N12 run on HgZnTe2 (I-42d, #122), under 4.5 GPa pressure finished: lowest optical-branch frequency at the BZ center (negative for an imaginary mode) = 21.20 cm^-1
PET-MAD-S 1.6 (machine-learned potential) run on Al4Se3Po2 (C2/m, #12) finished: lowest optical-branch frequency at the BZ center (negative for an imaginary mode) = 32.85 cm^-1
rVV10 run on Au2SiSe3 (Cmc2_1, #36) (remark: doubtful: it relaxed to a cell whose proportions differ from the given one's by over 8%) finished: lowest optical-branch frequency at the BZ center (negative for an imaginary mode) = 32.33 cm^-1
r²SCAN+D3(BJ) run on InGaSTe (P-3m1, #164), (0001) biaxial strain, ε∥ = -1.5%, ε⊥ = 0 finished: lowest optical-branch frequency at the BZ center (negative for an imaginary mode) = 20.61 cm^-1